| Compound | Space group | Case | Functional | Remark | Result |
|---|---|---|---|---|---|
| gas-phase reaction Ge(NEtMe)4 + H2O → Ge(NEtMe)3(OH) + HNEtMe | - | - | ωB97M(2)//PBE0-D3(BJ) | not checked against measurements; the barrier from the reactants' complex may be much higher | Δ‡H (one step, 298 K, from separated reactants) 71.3 kJ/mol |
| amorphous SiO2 with 4.1 Si-CH3 per nm² | - | one impact of a neutral 25 eV Ar atom, incident along the normal, aimed at a point 0.1 Å from the highest Si atom, on a line that passes 1.28 Å from H 1.7 Å above the top and 1.40 Å from C 0.8 Å above the top, slab at 0 K | r²SCAN molecular dynamics | not checked against measurements; a longer run might end differently; one trajectory, not a mean; a learned potential made the glass | substrate broken-bond count (final state) 0.00 |
| the gas-phase dissociation Si2HCl5⁺ → SiCl3 + SiHCl2⁺ | - | parent molecule: pentachlorodisilane | ωB97M-V//ωB97X-D3(BJ) | not checked against measurements | dissociation energy at 0 K 1.30 eV |
| m-zirconium dioxide | - | zirconium-site carbon (C_Zr), neutral, off-site C, vacancy–interstitial-like, defect concentration 1×10²⁰ cm⁻³, directionally averaged | r²SCAN + T-matrix and Boltzmann transport | this method missed its lab check; the host's anharmonic force constants fit less well than usual | phononic thermal conductivity k_ph at 200 K 11.1 W/(m·K); phononic thermal conductivity k_ph at 400 K 6.50 W/(m·K); phononic thermal conductivity k_ph at 600 K 4.80 W/(m·K) |
| the reaction HBr* → Br* + H* on Mo(110) precovered with 6.2 Br per nm² | - | 1.12 nm² cell | harmonic transition-state theory on optB88-vdW//rev-vdW-DF2 | the same calculation in rev-vdW-DF2 missed its lab check on clean surfaces' barriers; any barrier to entering the layer is left out; the saddle is mainly another motion than the bond's breaking | base-10 logarithm of the reaction probability per incident gas molecule at 300 °C, if not blocked by the layer 0.0 |
| C dangling bond back-bonded to three Si atoms near the interface of SiO₂ on the polar faces of 4H-SiC (model 4) | - | 0.8 Å into the 4H-SiC from interface 2, the C face, (000-1), of 4H-SiC against SiO2, total charge 0, reaction: C• + H2 → C-H + H | RPBE | one path at one site in one model; the products have a lower arrangement; the same calculation in HSE06 missed its lab check | ΔE_FS vs. DB⁰ + H₂(g) 1.07 eV |
| the reaction Rh(Me-amd)(CO)2* → Rh(CO)2* + Me-amd* on Al/Rh-terminated RhAl(110) | - | Me-amd: N,N'-dimethylacetamidinate | optB88-vdW//rev-vdW-DF2 | this method puts whole depositions too far uphill | ΔE_rxn (species adsorbed separately) -0.72 eV |
| O₂ on the clean TiN(111) surface, Ti-terminated | - | coverage 1.08 per nm², reacted: split into 2 × O (on Ti), 1 O-O bond opened | rev-vdW-DF2 | - | shortest interfacial O-Ti bond, adsorbate O to substrate Ti 1.95 Å |
| N dangling bond (backed by two Si) near the interface of nitrided SiO2 on Si0.75Ge0.25(110) strained to Si | - | 0.3 Å into the amorphous SiO2 from interface 2, total charge 0, reaction: N-H → bare N + H in a nearby bond | r2SCAN meta-GGA | one path at one site in one model; the bonds that change differ from those named; only H's modes are counted; not checked against measurements | ZPE correction to the forward barrier (H) -0.170 eV; ΔZPE of the forward barrier for D -0.120 eV; ΔE_ZPE,rev (H) -0.082 eV; zero-point shift of the backward barrier, ²H -0.058 eV; ZPE(final state) − ZPE(initial state), H isotope -0.088 eV; ZPE correction to the reaction energy (D) -0.062 eV |
| polar Pca2₁ phase of HfO₂ with 12.5 cat.% Ti | - | biaxially strained (-2%) (001) film, one Hf₂₈Ti₄O₆₄ special quasi-random supercell, monodomain state, direction 1 the long axis and direction 3 the polar axis, with P measured from fluorite | DFT-LDA | not checked against measurements | elastic constant C11 488 GPa; elastic constant C22 423 GPa; elastic constant C33 434 GPa; elastic constant C23 161 GPa; elastic constant C13 155 GPa; elastic constant C12 215 GPa |
| amorphous Ga2O3 | - | O atom (neighbours Ga at 1.89 Å (which has 5 O), Ga at 1.90 Å (4 O), Ga at 1.93 Å (4 O); 3.84 Å from the defect) at an O vacancy (charge +2; the missing O was bonded to 3 Ga; nearest metals Ga at 1.7 Å, Ga at 2.0 Å, Ga at 2.0 Å, Ga at 3.0 Å and Ga at 3.5 Å) | r2SCAN meta-GGA | not checked against measurements; a learned potential made the glass; includes a lasting rearrangement of the glass; without the cell's charged background, about 0.2 eV higher per unit of positive charge; with the core hole its sign may differ | initial-state O 1s binding energy relative to the average for oxygen in the defect-free film 0.67 eV; initial-state contribution to the O 1s binding energy shift, referenced to the same atom with no defect present 0.86 eV |
| gas-phase dissociative electron attachment e⁻ + SiMe2(CF3) → SiMe(CF3) + CH3⁻ | - | - | CCSD(T)//ωB97X-D3(BJ) | not checked against measurements | E_th (thermochemical, 0 K) 2.61 eV |
| the gas-phase dissociative ionization e⁻ + SnH2(thf) → SnH2⁺ (as loosely held pieces) + THF + 2 e⁻ | - | thf: tetrahydrofuran | r²SCAN-D4//ωB97X-D3(BJ) | not checked against measurements | E_th (thermochemical, 0 K) 8.57 eV |
| ruthenium aluminide (RuAl) | Pm-3m | hydrogen in an interstitial position (Hᵢ), lowest-energy site, H coordinated by 2 Ru and 2 Al, relative to gas-phase H₂ | RPBE on rescaled r²SCAN geometries | not checked against measurements | dissolution energy neglecting zero-point vibrations 0.50 eV; solution energy E_sol with r²SCAN ZPE 0.61 eV |
| amorphous 2:2:1 indium-gallium-zinc oxide | - | Ga atom (bonded to 4 O at 1.81 to 1.88 Å), defect-free, melt-quenched sample 5 | HSE06 on r²SCAN geometries | such values missed their lab check; a learned potential made the glass | ⁷¹Ga NMR quadrupolar coupling parameter C_Q -16.9 MHz |
| silicon (Si) | - | nitrogen–aluminum defect pair (N_Si–Al_Si), charge -1, spin 1/2, about Cs symmetry, nucleus: Si with 4 Si at 2.33 to 2.35 Å, 2.33 Å from the atom with the most spin | r²SCAN on HSE06 geometries | the isotropic part lacks core polarization | isotropic hyperfine constant a(²⁹Si) 8.85 MHz; axial spin-dipolar term b of the ²⁹Si A-tensor (A∥ = a_iso + 2b) -0.94 MHz |
| SiH₂(OH)⁺ → SiH(OH)⁺ + H (gas phase) | - | - | ωB97M-V//ωB97X-D3(BJ) | not checked against measurements | dissociation energy at 0 K 3.76 eV |
| amorphous InGaZnO4 | - | Zn atom (neighbours O at 1.93, 1.95, 1.98 and 2.03 Å; H at 1.80 Å; nearest metal Ga at 2.74 Å; 1.8 Å from the defect) at interstitial H (charge 0; as H on metal; nearest metals Zn at 1.8 Å, Ga at 2.5 Å, Ga at 2.6 Å, Ga at 2.8 Å and Zn at 2.9 Å) | HSE06 on r²SCAN geometries | a learned potential made the glass; the structure isn't a minimum in HSE06; the isotropic part lacks core polarization; this form is never the stable one in HSE06 | a_iso(⁶⁷Zn) -40.3 MHz; principal ⁶⁷Zn HFCC (smallest in magnitude) -24.2 MHz; ⁶⁷Zn hyperfine tensor eigenvalue of second-largest magnitude -43.1 MHz; largest-magnitude principal component of the zinc-67 hyperfine interaction -53.5 MHz |
| Pt3 Sc2 Si2 | Pbam | r2SCAN cell and atomic positions, with b > a > c | r²SCAN with spin–orbit coupling + Boltzmann transport with a constant mean free path | not checked against measurements | three-axis average of the transverse orbital MR at a field-mean free path product of 100 T nm 1.6 %; three-axis average of the transverse orbital MR at a field-mean free path product of 1000 T nm 46 %; orbital magnetoresistance with field parallel to current (average of three axes, B times mean free path = 100 T nm) 0.16 %; orbital magnetoresistance with field parallel to current (average of three axes, B times mean free path = 1000 T nm) 3.8 % |
| gaseous Ni(NH2) | - | name: amidonickel | binary-encounter-Bethe (BEB) theory on Hartree-Fock orbitals with an ωB97M-V threshold | not checked against measurements; Hartree-Fock's electronic state may differ from DFT's | rate coefficient for ionization by electron impact (Maxwell–Boltzmann distribution, k_BT_e = 2 eV) 5.4e-16 m³/s; rate coefficient for ionization by electron impact (Maxwell–Boltzmann distribution, k_BT_e = 3 eV) 2.8e-15 m³/s; rate coefficient for ionization by electron impact (Maxwell–Boltzmann distribution, k_BT_e = 5 eV) 1.3e-14 m³/s; rate coefficient for ionization by electron impact (Maxwell–Boltzmann distribution, k_BT_e = 10 eV) 4.9e-14 m³/s |
| Ca1 Pb1 Pd1 | P-62m | at the r2SCAN equilibrium geometry | PBEsol + Boltzmann transport with a constant mean free path | not checked against measurements | three-axis average of the transverse orbital MR at a field-mean free path product of 100 T nm 2.2 %; three-axis average of the transverse orbital MR at a field-mean free path product of 1000 T nm 39 %; orbital magnetoresistance with field parallel to current (average of three axes, B times mean free path = 100 T nm) 0.97 %; orbital magnetoresistance with field parallel to current (average of three axes, B times mean free path = 1000 T nm) 12 % |
| H₁₂Si₁₀₈ model of a-Si:H with 10% H | - | reaction Si-H + H2 → Si-H + H2 of one molecule with one Si-H bond, at one 1.5 Å bond picked for a low transition state, with the attacked Si bonded to 1 H and 3 Si, and the leaving H to 1 Si, at the transition state | r²SCAN+rVV10 | a learned potential made the glass; other bonds change too; the highest of 2 saddles; a higher saddle may lie on the way | ν_imag (rest of the glass frozen) 537 cm-1; interatomic distance from the attacked Si center to the leaving-group H 1.73 Å; Si–H attack distance (target atom to the attacking atom of the molecule) 3.11 Å; distance of the transferred hydrogen from the incoming molecule's attacking hydrogen 1.41 Å; interatomic distance from the departing H to the transferring H 0.87 Å |
| tetragonal PbTiO₃ with Na replacing Pb at the 180° domain wall on (100) | - | under SrTiO₃ epitaxial constraint on a and b, charge state -1, defect at (0, 0, 0) in paraelectric-cell coordinates, wall area per defect 65 Å², wall advancing as a flat plane | HSE06 on r²SCAN+rVV10 geometries | not checked against measurements; uncorrected for its images' field, which can attract the wall; may not be converged with the cell's length | barrier to the wall stepping through the defect in the more favorable direction 0.334 eV; harder-direction activation barrier for a domain-wall step across the defect 0.447 eV; overall activation energy for the domain wall to cross the defect, easier direction 0.528 eV; maximum cumulative energy rise as the domain wall passes the defect, harder direction 0.529 eV |
| SiH₄ adsorbate on Ge(111) with a complete Ge–H termination layer | - | coverage 0.80 × 10¹⁴ cm⁻², molecular state | r²SCAN+rVV10 | not checked against measurements | E_ads (negative for stable adsorption) -0.13 eV |
| Ti(C2H5)(CH3)Cl2 adsorbed on Al-terminated Al3Ti(110) | - | - | optB88-vdW//rev-vdW-DF2 | the same calculation in rev-vdW-DF2 missed its lab check | E_form using solid Ti and CH₄, HCl and H₂ gases as references -2.67 eV |
| ferroelectric orthorhombic hafnia | - | nitrogen–aluminum defect pair (N_O–Al_Hf), minimum-energy configuration at every charge state | r2SCAN meta-GGA | not checked against measurements | relaxation volume (charge state +1, electron reservoir at the VBM) 1.5 Å^3; V_rel (q = +1, E_F = CBM) 3.3 Å^3 |
| [Co(HO₂)(H₂O)₅]²⁺(aq) | - | octahedral, quintet, ligand bound by 1 O, protonated at O; ligand, in any protonation state: peroxide | B3LYP-D4/C-PCM with 12 explicit outer waters | a ligand is largely a radical, so the oxidation state is only formal | average distance between Co and the ligand's coordinating O 2.216 Å; mean cobalt–oxygen distance for inner-sphere water ligands 2.113 Å; H-bond count with outer waters (solute as donor) 10; total number of HBs accepted from the outer solvating waters 1 |
| As2 Cu5 | Ibam | r2SCAN cell and atomic positions, with b > a > c | PBEsol + Boltzmann transport with a constant mean free path | the same calculation in r2SCAN missed its lab check | weak-field ordinary Hall coefficient at 295 K with the magnetic field along the a axis 1.38 ×10⁻¹⁰ m³/C; ordinary Hall coefficient R_0 at 295 K in a weak field parallel to b (negative for electron-like carriers) 0.758 ×10⁻¹⁰ m³/C; ordinary weak-field Hall coefficient at 295 K with the field along the c axis (negative for electron-like carriers) 1.25 ×10⁻¹⁰ m³/C; ordinary Hall effect (OHE) coefficient averaged over orientations at 295 K (weak field, negative for electrons) 1.13 ×10⁻¹⁰ m³/C |
| gaseous AlCl | - | - | PBE0-D3(BJ) | - | molecular dipole moment 1.59 D; HOMO energy -7.03 eV; theoretical frontier orbital energy gap 5.34 eV; E_ZPE 2.8 kJ/mol; standard entropy S° at 298 K 228 J/(mol K) |
| one Sr atom on free-standing graphene with a four-atom hole (one C and its three neighbours) | - | - | RPBE on r²SCAN+rVV10 geometries | the same calculation in r2SCAN+rVV10 missed its lab check | E_ads at the most favorable site, referenced to the isolated atom, positive for binding 3.07 eV; saddle-point energy for permeation relative to the free atom -0.54 eV; energy relative to an adatom on the pristine sheet at its deepest site -2.71 eV; energy relative to an adatom on the pristine sheet at the transition state for passing through -0.18 eV |
| O vacancy with added H near the amorphous Al₂O₃/amorphous InGaZnO₄ interface | - | 1.2 angstroms inside the Al₂O₃ (amorphous) from interface 1 | HISS | one site in one model; a metastable level in HSE06; the passivant doesn't stay bonded at the defect; includes a wider rearrangement of the stack; the same calculation in HSE06 missed its lab check | +2/+1 CTL referenced to the VBM of amorphous InGaZnO₄ 2.49 eV |
| InP (F-43m) with Be on 3.12% of the In sites (6.1×10²⁰ cm⁻³) | - | periodic array of neutral dopants, at the undoped r2SCAN+rVV10 lattice, no spin-orbit coupling | LAK on r²SCAN geometries | the same calculation in HSE06 missed its lab check | absorption-edge blueshift 0.304 eV; hole effective mass from the plasma frequency 0.566 m_0; Drude plasma frequency 1.22 eV |